First-principles data

A neutral In vacancy (site 3 of 3) in Y3In3Ga2N8 [Pm] (32-atom cell) was studied in OFR2, where its net spin moment of the cell equals 3 μB and its largest spin moment on one atom equals 0.589 μB. Within optPBE-vdW, a substitutional platinum impurity at the cobalt site (next to 7 Co, 6 Ge and 1 Ni) in Co₅Ni₂Ge₄ [P3m1, no. 156] (site fraction 1/15) (remark: doubtful) is found to have a net spin moment of the cell of 9.263 μB. A neutral bromine-site vacancy (site 1 of 8) in Ca₂HfThBr₁₂ [Pmm2, no. 25] (32 atoms per supercell) was studied in rVV10 (remark: doubtful), where its net spin moment of the cell equals 0.333 μB and its largest spin moment on one atom equals 0.110 μB. Si substituting for N (next to 3 In and 1 Sc) in Sc2In3AlN6 [P31m] (1 in 18) was studied in PBEsol (remark: doubtful: the moment doesn't fit the electron count, so bands are partly filled on this k-mesh), where its net spin moment of the cell equals 0.776 μB and its largest spin moment on one atom equals 0.123 μB. Within r2SCAN, a neutral hydrogen interstitial in NaLa₂FeO₆ [R-3, no. 148] (30 atoms per supercell) is found to have a net spin moment of the cell of 8 μB and a largest spin moment on one atom of 2.426 μB. Within LDA, As substituting for O (site 3 of 4) in Bi2Al4O9 [Pbam] (1 in 18) is found to have a net spin moment of the cell of 1 μB and a largest spin moment on one atom of 0.277 μB. A substitutional lead impurity at the antimony site (site 2 of 2) in RbSbS₂ [P-1, no. 2] (x_Pb = 12.5%) was studied in optB88-vdW, where its net spin moment of the cell equals 1.001 μB and its largest spin moment on one atom equals 0.151 μB. Within LDA+U, the neutral fluorine self-interstitial in VB₂F₈ [C2/m, no. 12] (33 atoms per supercell) is found to have a net spin moment of the cell of 8 μB and a largest spin moment on one atom of 2.770 μB.